First-principles data

| crystal | symmetry | system | functional | remark | activation energy for net-transport (non-tracer) diffusion of whole formula units along the b axis at 300 °C [eV] | common logarithm of the b-axis net-transport diffusivity (not the tracer value) of whole formula units in cm²/s at 100 °C | common logarithm of the b-axis net-transport diffusivity (not the tracer value) of whole formula units in cm²/s at 300 °C | common logarithm of the b-axis net-transport diffusivity (not the tracer value) of whole formula units in cm²/s at 400 °C |
|---|---|---|---|---|---|---|---|---|
| scandium monosilicide | Cmcm | 0.2 at.% excess Si | PBEsol + transition-state theory with r2SCAN vibrations | the same calculation in r2SCAN missed its lab check on diffusion in compounds; a lower path may exist | 3.67 | -50.6 | -33.4 | -28.6 |